Relaxed structures from a DFT study of the Ga vacancy at the threading edge (a-type) dislocation in GaN (P63mc)

They can include metastable forms and reference structures, such as a clean host or a free molecule. Learned potentials proposed many of the starting structures, and made any amorphous part.

The defect in the dipole's cell (Ga339N340, charge -2, net moment 1 μB), relaxed in r2SCAN:
679
Lattice="27.1075 0 -0.0001 1.6682 27.6389 -0.0003 0 0 10.3674" pbc="T T T"
Ga 18.023 8.412 -0.001
Ga 14.933 8.549 0
Ga 27.395 8.567 -0.001
Ga 11.92 8.758 -0.001
Ga 4.497 17.377 0
Ga 7.61 17.427 -0.001
Ga 10.719 17.379 -0.001
Ga 17.608 22.537 0.027
Ga 24.675 22.508 0.009
Ga 26.264 25.268 -0.001
N 18.022 8.416 1.948
N 21.158 8.368 1.948
N 24.297 8.424 1.948
N 14.928 8.561 1.948
N 27.4 8.578 1.946
N 3.314 8.804 1.938
N 11.91 8.779 1.941
N 6.13 9.2 1.891
N 9.092 9.177 1.894
N 19.623 11.158 1.938
N 22.692 11.16 1.937
N 16.587 11.305 1.94
N 25.73 11.313 1.939
N 1.618 11.544 1.939
N 13.597 11.532 1.941
N 4.555 11.836 1.925
N 10.665 11.82 1.927
N 7.615 11.946 1.922
N 21.157 13.895 1.925
N 18.156 14.034 1.927
N 24.153 14.04 1.926
N 15.183 14.292 1.938
N 27.133 14.292 1.936
N 3.009 14.531 1.936
N 12.204 14.525 1.936
N 6.066 14.663 1.935
N 9.157 14.66 1.935
N 19.712 16.73 1.881
N 22.588 16.756 1.883
N 16.779 17.045 1.937
N 25.532 17.031 1.931
N 1.43 17.248 1.937
N 13.776 17.254 1.937
N 4.5 17.384 1.941
N 7.61 17.431 1.942
N 10.716 17.387 1.941
N 18.551 19.739 1.875
N 23.768 19.737 1.866
N 26.829 19.946 1.93
N 15.473 19.97 1.927
N 2.849 20.079 1.942
N 12.358 20.097 1.941
N 6.02 20.158 1.946
N 9.198 20.165 1.946
N 21.205 22.355 1.925
N 17.526 22.529 1.948
N 14.182 22.736 1.949
N 19.482 0.17 1.962
N 22.842 0.207 1.963
N 16.124 0.256 1.963
N 26.237 0.341 1.962
N 12.721 0.448 1.964
N 2.539 0.514 1.964
N 9.316 0.639 1.969
N 5.942 0.665 1.969
N 17.839 2.914 1.96
N 21.155 2.886 1.96
N 24.488 2.946 1.961
N 14.496 3.03 1.963
N 0.754 3.082 1.962
N 11.095 3.232 1.969
N 4.17 3.271 1.968
N 7.635 3.444 1.982
N 19.527 5.617 1.957
N 22.789 5.625 1.957
N 16.261 5.692 1.959
N 26.072 5.714 1.959
N 12.96 5.847 1.964
N 2.288 5.88 1.963
N 9.559 6.121 1.977
N 5.701 6.154 1.974
N 24.703 22.48 1.967
N 28.106 22.689 1.952
N 4.321 22.823 1.954
N 7.611 22.882 1.954
N 10.89 22.854 1.953
N 19.445 25.107 1.964
N 22.851 25.096 1.967
N 26.275 25.243 1.962
N 16.012 25.316 1.96
N 2.572 25.419 1.959
N 12.625 25.501 1.959
N 5.942 25.555 1.96
N 9.281 25.588 1.961
Ga 19.49 2.012 2.589
Ga 22.829 2.046 2.59
Ga 16.148 2.097 2.59
Ga 26.2 2.175 2.592
Ga 12.761 2.287 2.593
Ga 2.496 2.352 2.594
Ga 5.927 2.525 2.597
Ga 9.337 2.498 2.597
Ga 21.158 4.724 2.591
Ga 17.877 4.753 2.591
Ga 24.448 4.783 2.591
Ga 0.663 4.916 2.592
Ga 14.577 4.869 2.591
Ga 4.056 5.11 2.596
Ga 11.204 5.072 2.597
Ga 7.646 5.31 2.635
Ga 16.427 7.531 2.594
Ga 19.575 7.457 2.593
Ga 22.743 7.464 2.593
Ga 25.899 7.552 2.593
Ga 1.897 7.704 2.594
Ga 13.33 7.676 2.595
Ga 4.907 7.916 2.594
Ga 10.318 7.89 2.596
Ga 21.158 10.205 2.592
Ga 18.066 10.255 2.593
Ga 24.252 10.262 2.592
Ga 15.023 10.407 2.592
Ga 27.299 10.423 2.591
Ga 3.187 10.648 2.589
Ga 12.032 10.627 2.59
Ga 6.108 10.991 2.589
Ga 9.112 10.975 2.59
Ga 19.621 12.986 2.589
Ga 22.692 12.987 2.588
Ga 16.601 13.148 2.587
Ga 25.711 13.157 2.585
Ga 1.588 13.394 2.587
Ga 13.625 13.385 2.587
Ga 10.649 13.638 2.591
Ga 4.568 13.651 2.591
Ga 7.611 13.749 2.591
Ga 21.156 15.707 2.568
Ga 18.163 15.866 2.576
Ga 24.135 15.876 2.573
Ga 15.218 16.148 2.586
Ga 27.095 16.143 2.585
Ga 2.996 16.362 2.589
Ga 12.216 16.359 2.589
Ga 6.064 16.485 2.591
Ga 9.155 16.483 2.59
Ga 19.761 18.484 2.63
Ga 22.514 18.535 2.613
Ga 16.943 18.913 2.555
Ga 25.362 18.884 2.554
Ga 1.315 19.085 2.582
Ga 13.889 19.096 2.579
Ga 4.45 19.215 2.586
Ga 10.767 19.22 2.585
Ga 7.611 19.262 2.587
Ga 22.925 21.388 2.611
Ga 15.84 21.788 2.56
Ga 26.454 21.751 2.572
Ga 2.689 21.904 2.581
Ga 12.517 21.927 2.578
Ga 5.979 21.989 2.585
Ga 9.246 21.997 2.584
Ga 21.144 24.181 2.568
Ga 17.69 24.316 2.569
Ga 24.59 24.301 2.579
Ga 28.012 24.513 2.583
Ga 14.288 24.565 2.576
Ga 4.282 24.656 2.586
Ga 7.618 24.719 2.587
Ga 10.939 24.69 2.584
Ga 22.834 26.94 2.586
Ga 19.456 26.955 2.584
Ga 16.058 27.143 2.586
Ga 26.23 27.074 2.588
Ga 2.533 27.25 2.59
Ga 12.657 27.342 2.588
Ga 5.933 27.398 2.59
Ga 9.293 27.435 2.59
Ga 7.605 8.462 2.721
Ga 19.642 21.238 2.662
N 21.129 19.846 2.971
N 21.159 4.741 4.549
N 17.879 4.769 4.55
N 24.448 4.802 4.549
N 16.432 7.523 4.539
N 19.576 7.454 4.54
N 22.742 7.462 4.54
N 25.894 7.545 4.538
N 1.881 7.689 4.533
N 13.345 7.659 4.535
N 4.871 7.888 4.524
N 10.349 7.862 4.527
N 7.602 8.165 4.514
N 18.056 10.232 4.534
N 21.158 10.186 4.533
N 24.262 10.24 4.533
N 15.006 10.375 4.533
N 27.316 10.392 4.532
N 3.199 10.624 4.53
N 12.018 10.601 4.532
N 6.123 10.947 4.508
N 9.095 10.927 4.51
N 19.607 12.948 4.523
N 22.705 12.949 4.523
N 16.561 13.095 4.524
N 25.752 13.102 4.523
N 1.613 13.364 4.53
N 13.599 13.354 4.531
N 4.586 13.624 4.524
N 10.629 13.61 4.525
N 7.61 13.725 4.521
N 21.153 15.644 4.493
N 18.093 15.768 4.503
N 24.211 15.771 4.499
N 15.188 16.112 4.528
N 27.126 16.11 4.527
N 3.017 16.34 4.531
N 12.195 16.335 4.531
N 6.071 16.47 4.531
N 9.147 16.467 4.531
N 19.555 18.311 4.525
N 22.733 18.322 4.503
N 16.863 18.873 4.504
N 25.44 18.857 4.502
N 1.351 19.07 4.531
N 13.853 19.076 4.53
N 4.464 19.209 4.537
N 10.752 19.212 4.536
N 7.611 19.258 4.538
N 15.812 21.79 4.544
N 26.488 21.768 4.547
N 2.701 21.921 4.546
N 12.51 21.938 4.544
N 5.983 22.003 4.546
N 9.245 22.009 4.545
N 17.684 24.399 4.545
N 14.277 24.601 4.546
N 28.022 24.554 4.549
N 10.934 24.715 4.549
N 19.491 2.041 4.554
N 16.145 2.127 4.554
N 22.832 2.075 4.553
N 26.203 2.211 4.553
N 12.756 2.32 4.559
N 2.499 2.387 4.558
N 5.929 2.55 4.568
N 9.331 2.523 4.568
N 0.659 4.938 4.551
N 14.58 4.887 4.552
N 4.052 5.135 4.56
N 11.205 5.096 4.562
N 7.64 5.322 4.594
N 19.244 21.507 4.595
N 23.092 21.503 4.589
N 21.145 24.181 4.559
N 24.607 24.37 4.55
N 4.288 24.686 4.55
N 7.619 24.743 4.55
N 19.458 26.992 4.555
N 22.833 26.971 4.556
N 26.238 27.12 4.553
N 16.051 27.184 4.554
N 2.54 27.291 4.554
N 5.937 27.429 4.557
N 12.648 27.375 4.556
N 9.291 27.462 4.557
Ga 21.146 19.258 4.94
Ga 17.604 22.537 5.147
Ga 19.481 0.185 5.179
Ga 22.838 0.225 5.18
Ga 16.124 0.272 5.178
Ga 26.235 0.372 5.181
Ga 2.539 0.545 5.182
Ga 12.724 0.468 5.18
Ga 5.943 0.685 5.182
Ga 9.319 0.656 5.181
Ga 17.839 2.929 5.18
Ga 21.155 2.901 5.181
Ga 14.498 3.049 5.18
Ga 24.486 2.967 5.181
Ga 0.752 3.11 5.181
Ga 4.17 3.303 5.181
Ga 11.096 3.258 5.181
Ga 7.636 3.451 5.182
Ga 19.528 5.624 5.181
Ga 22.787 5.634 5.18
Ga 16.267 5.697 5.179
Ga 26.066 5.724 5.178
Ga 2.28 5.89 5.173
Ga 12.968 5.853 5.175
Ga 9.559 6.142 5.173
Ga 5.704 6.182 5.171
Ga 18.023 8.408 5.183
Ga 21.158 8.365 5.183
Ga 24.297 8.417 5.182
Ga 14.931 8.543 5.184
Ga 27.397 8.562 5.182
Ga 3.304 8.783 5.181
Ga 11.919 8.756 5.183
Ga 6.159 9.145 5.161
Ga 9.06 9.119 5.164
Ga 19.618 11.142 5.184
Ga 22.696 11.144 5.183
Ga 16.572 11.278 5.183
Ga 25.745 11.286 5.181
Ga 1.627 11.524 5.179
Ga 13.588 11.511 5.179
Ga 4.573 11.81 5.177
Ga 10.646 11.793 5.178
Ga 7.614 11.923 5.176
Ga 21.156 13.867 5.176
Ga 18.122 13.984 5.182
Ga 24.188 13.987 5.179
Ga 15.17 14.271 5.175
Ga 27.146 14.272 5.175
Ga 3.024 14.512 5.18
Ga 12.19 14.505 5.18
Ga 9.15 14.648 5.182
Ga 6.071 14.65 5.181
Ga 19.658 16.596 5.211
Ga 22.646 16.606 5.198
Ga 16.779 17.027 5.158
Ga 25.532 17.016 5.158
Ga 1.436 17.234 5.179
Ga 13.771 17.24 5.178
Ga 4.504 17.377 5.182
Ga 7.61 17.427 5.183
Ga 10.713 17.379 5.182
Ga 18.482 19.71 5.214
Ga 23.819 19.701 5.204
Ga 26.84 19.941 5.178
Ga 15.465 19.963 5.175
Ga 2.853 20.083 5.181
Ga 12.358 20.098 5.179
Ga 6.021 20.163 5.181
Ga 9.2 20.169 5.181
Ga 24.706 22.519 5.175
Ga 28.098 22.714 5.177
Ga 4.319 22.843 5.179
Ga 14.213 22.753 5.171
Ga 7.615 22.898 5.18
Ga 10.902 22.868 5.177
Ga 19.444 25.115 5.172
Ga 22.844 25.097 5.176
Ga 16.028 25.324 5.172
Ga 26.268 25.272 5.179
Ga 2.568 25.448 5.181
Ga 12.634 25.518 5.177
Ga 5.944 25.578 5.18
Ga 9.286 25.607 5.18
Ga 21.146 22.296 5.254
N 21.157 19.503 6.81
N 19.483 0.171 7.146
N 22.842 0.206 7.146
N 16.123 0.256 7.146
N 26.239 0.343 7.145
N 12.722 0.444 7.147
N 2.539 0.514 7.148
N 17.838 2.914 7.144
N 21.155 2.886 7.144
N 24.489 2.946 7.144
N 14.496 3.03 7.147
N 0.755 3.082 7.146
N 19.527 5.616 7.141
N 22.789 5.624 7.14
N 16.261 5.691 7.143
N 26.072 5.713 7.142
N 12.96 5.846 7.148
N 2.288 5.879 7.147
N 18.022 8.414 7.132
N 21.158 8.367 7.132
N 24.298 8.421 7.131
N 14.926 8.558 7.132
N 27.402 8.574 7.131
N 3.315 8.803 7.122
N 11.91 8.778 7.125
N 6.131 9.2 7.074
N 9.092 9.176 7.078
N 19.622 11.154 7.122
N 22.693 11.155 7.121
N 16.584 11.299 7.125
N 25.735 11.304 7.124
N 1.62 11.542 7.123
N 13.596 11.53 7.124
N 4.556 11.835 7.109
N 10.664 11.819 7.11
N 7.615 11.945 7.106
N 21.156 13.887 7.102
N 18.145 14.021 7.117
N 24.169 14.019 7.114
N 15.179 14.287 7.12
N 27.138 14.287 7.119
N 3.012 14.529 7.119
N 12.202 14.523 7.12
N 6.067 14.662 7.119
N 9.156 14.66 7.119
N 19.688 16.683 7.107
N 22.623 16.679 7.096
N 16.77 17.038 7.107
N 25.543 17.027 7.105
N 1.438 17.247 7.121
N 13.77 17.253 7.121
N 4.503 17.384 7.125
N 7.61 17.431 7.126
N 10.714 17.387 7.125
N 18.435 19.783 7.129
N 23.873 19.768 7.121
N 26.855 19.942 7.123
N 15.453 19.962 7.12
N 2.86 20.081 7.128
N 12.35 20.098 7.127
N 6.023 20.159 7.131
N 9.197 20.166 7.13
N 17.579 22.536 7.123
N 24.722 22.511 7.14
N 14.198 22.736 7.133
N 28.109 22.692 7.137
N 4.323 22.825 7.138
N 7.613 22.883 7.138
N 10.895 22.854 7.137
N 19.444 25.114 7.144
N 22.852 25.095 7.147
N 26.279 25.249 7.144
N 16.018 25.307 7.14
N 2.573 25.42 7.143
N 12.628 25.499 7.143
N 5.943 25.556 7.144
N 9.283 25.588 7.145
N 9.317 0.638 7.153
N 5.943 0.665 7.153
N 11.095 3.231 7.152
N 4.171 3.271 7.152
N 7.635 3.443 7.166
N 9.559 6.12 7.16
N 5.702 6.153 7.158
N 21.15 22.336 7.196
Ga 19.804 18.548 7.672
Ga 22.503 18.535 7.667
Ga 19.242 21.49 7.746
Ga 23.043 21.467 7.738
Ga 19.49 2.014 7.773
Ga 22.829 2.046 7.774
Ga 16.148 2.098 7.774
Ga 26.2 2.176 7.776
Ga 12.762 2.285 7.777
Ga 2.497 2.352 7.778
Ga 5.928 2.524 7.781
Ga 9.337 2.497 7.781
Ga 21.158 4.724 7.775
Ga 17.877 4.753 7.775
Ga 24.448 4.783 7.775
Ga 0.664 4.916 7.775
Ga 14.576 4.869 7.775
Ga 4.057 5.109 7.779
Ga 11.204 5.071 7.781
Ga 7.647 5.309 7.819
Ga 16.427 7.53 7.778
Ga 19.575 7.456 7.777
Ga 22.743 7.464 7.777
Ga 25.899 7.55 7.777
Ga 1.899 7.702 7.778
Ga 13.329 7.675 7.779
Ga 4.907 7.915 7.778
Ga 10.317 7.889 7.78
Ga 21.157 10.203 7.776
Ga 18.065 10.252 7.777
Ga 24.253 10.259 7.776
Ga 15.02 10.404 7.777
Ga 27.303 10.418 7.776
Ga 3.189 10.646 7.773
Ga 12.031 10.626 7.774
Ga 6.108 10.991 7.773
Ga 9.112 10.974 7.774
Ga 19.621 12.985 7.772
Ga 22.692 12.985 7.771
Ga 16.594 13.141 7.775
Ga 25.721 13.144 7.774
Ga 1.592 13.391 7.771
Ga 13.622 13.383 7.771
Ga 4.569 13.649 7.775
Ga 10.648 13.637 7.775
Ga 7.611 13.748 7.775
Ga 21.155 15.697 7.776
Ga 18.144 15.857 7.779
Ga 24.163 15.853 7.775
Ga 15.213 16.143 7.764
Ga 27.102 16.139 7.763
Ga 3.001 16.36 7.773
Ga 12.213 16.357 7.773
Ga 6.066 16.484 7.775
Ga 9.155 16.483 7.775
Ga 16.903 18.88 7.791
Ga 25.401 18.865 7.788
Ga 1.332 19.083 7.773
Ga 13.874 19.093 7.771
Ga 4.456 19.215 7.773
Ga 10.762 19.22 7.772
Ga 7.612 19.262 7.773
Ga 26.465 21.745 7.759
Ga 15.836 21.771 7.75
Ga 2.692 21.905 7.766
Ga 12.521 21.926 7.763
Ga 5.98 21.99 7.769
Ga 9.248 21.998 7.769
Ga 21.144 24.195 7.771
Ga 24.599 24.325 7.772
Ga 17.689 24.354 7.764
Ga 28.014 24.514 7.77
Ga 14.288 24.565 7.766
Ga 4.283 24.657 7.771
Ga 7.618 24.72 7.771
Ga 10.94 24.69 7.769
Ga 22.833 26.942 7.77
Ga 19.458 26.962 7.769
Ga 16.058 27.143 7.77
Ga 26.233 27.079 7.773
Ga 2.534 27.251 7.774
Ga 12.657 27.341 7.772
Ga 5.933 27.398 7.774
Ga 9.294 27.435 7.774
Ga 7.605 8.461 7.905
N 22.412 18.444 9.566
N 19.885 18.452 9.572
N 19.491 2.043 9.737
N 16.144 2.129 9.738
N 22.833 2.077 9.737
N 26.203 2.21 9.737
N 12.756 2.32 9.742
N 2.499 2.386 9.742
N 21.159 4.742 9.732
N 17.879 4.771 9.733
N 24.448 4.803 9.732
N 0.659 4.939 9.735
N 14.58 4.889 9.736
N 4.051 5.135 9.744
N 11.206 5.096 9.746
N 16.433 7.525 9.723
N 19.576 7.456 9.724
N 22.742 7.465 9.724
N 25.893 7.548 9.722
N 1.879 7.692 9.718
N 13.347 7.663 9.72
N 4.87 7.889 9.707
N 10.35 7.863 9.711
N 7.602 8.166 9.698
N 18.057 10.236 9.718
N 21.158 10.19 9.717
N 24.26 10.244 9.717
N 15.012 10.384 9.719
N 27.31 10.4 9.717
N 3.197 10.626 9.714
N 12.021 10.604 9.716
N 6.122 10.948 9.692
N 9.096 10.929 9.694
N 19.611 12.955 9.707
N 22.7 12.956 9.706
N 16.582 13.119 9.713
N 25.733 13.124 9.712
N 1.606 13.369 9.715
N 13.607 13.358 9.715
N 4.583 13.626 9.709
N 10.632 13.612 9.71
N 7.61 13.726 9.706
N 21.153 15.64 9.69
N 18.145 15.828 9.707
N 24.16 15.826 9.704
N 15.21 16.12 9.711
N 27.104 16.118 9.71
N 3.007 16.343 9.716
N 12.205 16.338 9.716
N 6.068 16.471 9.716
N 9.15 16.469 9.716
N 17.003 18.868 9.726
N 25.303 18.854 9.721
N 1.301 19.072 9.722
N 13.904 19.077 9.721
N 4.448 19.21 9.723
N 10.769 19.212 9.723
N 7.611 19.258 9.723
N 23.033 21.545 9.715
N 19.263 21.565 9.723
N 15.831 21.785 9.715
N 26.462 21.764 9.728
N 2.691 21.918 9.73
N 12.518 21.935 9.726
N 5.98 22.001 9.73
N 9.247 22.007 9.729
N 21.144 24.22 9.741
N 17.686 24.4 9.73
N 24.6 24.367 9.74
N 28.017 24.548 9.734
N 14.281 24.595 9.731
N 4.286 24.683 9.734
N 7.619 24.741 9.734
N 10.935 24.712 9.733
N 19.456 26.999 9.739
N 22.835 26.978 9.739
N 26.238 27.118 9.737
N 16.05 27.183 9.737
N 2.539 27.288 9.738
N 5.937 27.428 9.741
N 12.649 27.373 9.74
N 9.291 27.46 9.741
N 5.929 2.549 9.752
N 9.332 2.523 9.752
N 7.64 5.322 9.778
Ga 6.159 9.146 10.345
Ga 9.06 9.12 10.348
Ga 19.728 16.739 10.315
Ga 22.578 16.737 10.317
Ga 18.747 19.737 10.331
Ga 23.556 19.719 10.319
Ga 21.149 22.302 10.33
Ga 19.481 0.187 10.363
Ga 22.839 0.227 10.364
Ga 16.122 0.274 10.362
Ga 26.235 0.37 10.366
Ga 2.538 0.544 10.366
Ga 12.725 0.467 10.364
Ga 5.943 0.684 10.366
Ga 9.319 0.655 10.365
Ga 17.839 2.93 10.364
Ga 21.155 2.903 10.364
Ga 24.487 2.968 10.364
Ga 0.752 3.11 10.365
Ga 14.497 3.051 10.364
Ga 4.17 3.303 10.364
Ga 11.097 3.258 10.364
Ga 7.636 3.451 10.366
Ga 19.528 5.626 10.364
Ga 22.788 5.636 10.364
Ga 16.267 5.699 10.363
Ga 26.066 5.726 10.362
Ga 2.279 5.891 10.357
Ga 12.969 5.855 10.359
Ga 9.559 6.143 10.356
Ga 5.703 6.182 10.355
Ga 21.157 8.368 10.366
Ga 24.296 8.421 10.366
Ga 3.303 8.785 10.365
Ga 19.619 11.15 10.366
Ga 22.696 11.152 10.365
Ga 16.58 11.293 10.366
Ga 25.738 11.3 10.365
Ga 1.624 11.528 10.363
Ga 13.591 11.514 10.364
Ga 4.572 11.811 10.361
Ga 10.647 11.794 10.362
Ga 7.614 11.924 10.36
Ga 21.155 13.879 10.364
Ga 18.149 14.023 10.361
Ga 24.162 14.024 10.36
Ga 15.178 14.278 10.361
Ga 27.138 14.279 10.36
Ga 3.019 14.514 10.365
Ga 12.194 14.507 10.365
Ga 9.152 14.648 10.366
Ga 6.07 14.651 10.365
Ga 16.799 17.033 10.363
Ga 25.51 17.023 10.358
Ga 1.421 17.235 10.364
Ga 13.787 17.24 10.363
Ga 26.756 19.932 10.359
Ga 15.549 19.954 10.356
Ga 2.824 20.079 10.364
Ga 12.388 20.094 10.362
Ga 6.014 20.162 10.365
Ga 9.207 20.167 10.365
Ga 14.224 22.743 10.357
Ga 28.083 22.704 10.361
Ga 4.313 22.839 10.363
Ga 7.614 22.896 10.363
Ga 10.906 22.864 10.361
Ga 19.444 25.121 10.361
Ga 22.841 25.106 10.364
Ga 16.03 25.323 10.365
Ga 2.565 25.444 10.364
Ga 12.637 25.515 10.362
Ga 5.942 25.576 10.364
Ga 9.287 25.605 10.364
